Ba3Sc4O9 (R-3m), Cl on O's site, site 18h at 0.16 0.84 0.78, in the growth that favours it most by r2SCAN with HSE06 band edges (remark: further charges may be stable) → formation energy in the +1 charge state with the Fermi level at the valence band maximum -1.51 eV